Calculated properties

According to DFT-HSE06, BaAl2Se2S2 (Cccm) has a theoretical least direct gap of 4.39 eV, a density of 3.54 g/cm³ and an energy above competing phases of 9 meV/atom. According to DFT-HSE06, AgBiOS (Pmn21) has a theoretical least direct gap of 1.85 eV, a density of 8.31 g/cm³ and an energy above competing phases of 13 meV/atom.